[r²SCAN] Y3Cu2Si4 in C2/m: Cu–Si nearest-neighbor distance = 2.27 Å, Y–Cu nearest-neighbor distance = 3.01 Å, Y–Si nearest-neighbor distance = 3.03 Å
[r2SCAN+rVV10] triclinic C10H24Ga2I6P2 in P-1: C–H nearest-neighbor distance = 1.09 Å, C–P nearest-neighbor distance = 1.81 Å, Ga–P nearest-neighbor distance = 2.36 Å, Ga–I nearest-neighbor distance = 2.53 Å